{"formula": "Mo(CO)6* → Mo(CO)5* + CO* on hex. MoSi2(10-11) (Si-term.)", "xc": "rev-vdW-DF2", "transition-state Mo–C bond length for the bond being broken [Å]": 2.21, "magnitude of the imaginary vibrational wavenumber at the saddle point, slab kept rigid [cm-1]": 55, "net charge on the adsorbate at the saddle point (Bader partitioning) [e]": -0.20, "zero-point energy correction to the forward activation energy [eV]": -0.03}
{"formula": "Mo(CH2CHCHCH2)(a) → Mo(a) + CH2CHCHCH2(a) on the (110) face of molybdenum", "xc": "rev-vdW-DF2", "transition-state Mo–C bond length for the bond being broken [Å]": 2.94, "magnitude of the imaginary vibrational wavenumber at the saddle point, slab kept rigid [cm-1]": 120, "net charge on the adsorbate at the saddle point (Bader partitioning) [e]": -0.98, "zero-point energy correction to the forward activation energy [eV]": 0.02}
{"formula": "Mo((CH3)3CN)* → Mo* + (CH3)3CN* on the Si-terminated Mo3Si(110) surface", "xc": "rev-vdW-DF2", "transition-state Mo–C bond length for the bond being broken [Å]": 2.82, "magnitude of the imaginary vibrational wavenumber at the saddle point, slab kept rigid [cm-1]": 60, "net charge on the adsorbate at the saddle point (Bader partitioning) [e]": -0.90, "zero-point energy correction to the forward activation energy [eV]": -0.03}
{"formula": "Mo(C6H6)(NH3)* dissociation to Mo(NH3)* + C6H6* on β-Mo2N(001) (Mo/N termination)", "xc": "rev-vdW-DF2", "transition-state Mo–C bond length for the bond being broken [Å]": 3.21, "magnitude of the imaginary vibrational wavenumber at the saddle point, slab kept rigid [cm-1]": 18, "net charge on the adsorbate at the saddle point (Bader partitioning) [e]": -0.49, "zero-point energy correction to the forward activation energy [eV]": 0.03}